[transition-state theory on optB88-vdW//r2SCAN+rVV10] bare TiN(100), reaction SiH3(NSi2H6) → SiH3* + NSi2H6* at a full inhibitor layer of aniline (bound by aniline → C6H6N* + ½ H2; 4.5 per nm²), less one molecule per cell,, 1.78 nm² cell, gas at 10 Pa (remark: not checked against measurements; from a constrained structure, not a true saddle; the product can fall back, so it assumes a further step that takes 1 s; the top may be a constrained point on the way into the layer; with estimated vibrations): log10 of the net rate per site in s⁻¹, ignoring competing reactions (150 °C) = -7.0, log10 of the net rate per site in s⁻¹, ignoring competing reactions (250 °C) = -8.7, log10 of the net rate per site in s⁻¹, ignoring competing reactions (350 °C) = -9.9